| Compound | Symmetry | System | Functional | Remark | Result | lab value |
|---|---|---|---|---|---|---|
| davemaoite (CaSiO3) | No. 221 | niobium atom occupying a calcium lattice site, 1 in 8 | mBEEF | - | substitution energy E_sub 7.88 eV | - |
| Si4C3Ge | No. 31 | neutral germanium vacancy, 32-atom cell | r²SCAN | - | mean outward relaxation of the nearest neighbours around the defect -0.230 Å; largest host-atom relaxation distance 0.341 Å | - |
| MgTaRh2 | P4/mmm | - | GGA-PBEsol | without LO-TO splitting | highest Γ-point phonon frequency 290 1/cm | - |
| SrRuIrSi2(100) surface | No. 119 | 12.5 Å film | r²SCAN | - | average nearest-neighbor distance 2.524 Å; slab thickness d between the centres of the outermost atoms 10.94 Å; shortest interatomic distance d_min 2.320 Å | - |
| Fe2CoPtNi2 | P4mm | (110) surface, 3.6 Å film | GGA-PBEsol | - | magnetic moment per atom 1.56 μB per atom | - |
| Ca2YZn3 | - | (110) film, about 8 Å thick, with Sr for the outermost Ca | HSE | - | vacuum work function 3.13 eV | - |
| CaMnSb2 | P4/nmm | - | GGA-PBEsol | not the ground state | electronic density of states near the Fermi level (within about 0.2 eV) 0.647 states/eV per atom; spin polarisation of the electronic states near the Fermi level -6.51 %; highest spin moment of any atom 3.138 Bohr magnetons | - |
| CaSc4NiO8 | No. 160 | nitrogen atom occupying an oxygen lattice site (next to 1 Ni and 3 Sc), 1 in 16 | GGA-PBEsol | doubtful | calculated max. energy gap near EF 0.875 eV | - |
| Sc3RhIn3Sn2 | No. 157 | neutral rhodium on the indium site, 27-atom cell | AM05 | - | electronic density of states near the Fermi level (within about 0.4 eV) 0.457 states/eV per atom | - |
| NaRhF6 | No. 225 | - | SevenNet-l3i5 (machine-learned potential) | - | lowest zone-centre optic mode frequency (negative when imaginary) -29.69 1/cm | - |
| Li6AsSb | No. 187 | - | rVV10 | - | orientationally averaged effective hole mass (harmonic average) 0.419 m0 | - |
| Mg3HfZr12 | No. 123 | neutral magnesium on the zirconium site (site 5 of 5), 32-atom cell | optB88-vdW | - | electronic density of states near the Fermi level (within about 0.4 eV) 1.144 states/eV per atom | - |
| L12 ScIr3 | Pm-3m | neutral Ir vacancy, 32-atom cell | r²SCAN | - | mean outward relaxation of the nearest neighbours around the defect -0.013 Å; largest host-atom relaxation distance 0.112 Å | - |
| ZrTi2O6 | No. 5 | - | GGA-PBEsol | - | calculated max. energy gap near EF 3.793 eV; calculated energy gap between occupied and unoccupied states 3.793 eV | - |
| KAu2PSe4 | I222 | Sb substituting for P, 1 in 4 | r²SCAN | - | cell length a 6.504 Å; length of lattice vector b 8.360 Å; c-axis lattice parameter 8.607 Å; average nearest-neighbor distance at the 4-coordinate dopant site 2.528 Å; relative change in volume per atom 2.552 % | - |
| CdHgTe2(110) surface | No. 122 | 9.2 Å film | HISS | - | calculated band gap 1.94 eV | - |
| LaCrCl2F4 | No. 139 | - | HSE | - | mean atomic volume 23.0 Å^3/atom | - |
| Co2AsTe2 | - | Sn substituting for As in a sheet, 1 in 7 | HSE | - | electronic density of states near the Fermi level (within about 0.4 eV) 0.189 states/eV per atom | - |
| GaIn2N3 | No. 44 | - | SOGGA11 | doubtful: the gap is so narrow that the bands may be inverted | electron effective mass 0.05 m0 | - |
| Cs2CdNiF6 | No. 225 | neutral cesium vacancy, 30-atom cell | GGA-PBEsol | not the ground state | net spin magnetization integrated over the cell 7 Bohr magnetons; highest spin moment of any atom 1.850 Bohr magnetons | - |
| BaPd6Ge4 | No. 187 | - | HSEsol | - | electronic density of states near the Fermi level (within about 0.4 eV) 0.349 states/eV per atom | - |
| Pd3PtNi4Ge2Ti2 | No. 107 | - | optPBE-vdW | - | calculated band gap 0.00 eV | - |
| Ti3Ta3C4Si2 | P-3m1 | neutral C interstitial, 48-atom cell | HSE12 | - | electronic density of states near the Fermi level (within about 0.4 eV) 0.241 states/eV per atom | - |
| C14 YRu2(10-10) surface | - | 13.5 Å film | r²SCAN | - | calculated band gap 0.00 eV | bulk YRu2 (C14, P63/mmc): band gap 0 eV (a metal, no gap) |